Calculated properties

According to DFT-PBEsol, monoclinic ZrTiV2Co4Si4 (space group Pm, no. 6) (remark: doubtful: it includes the strain energy of another functional's geometry) has a formation energy referenced to the Pmn21 phases of TiVCo2Si2 and ZrVCo2Si2 of 3.043 meV atom⁻¹.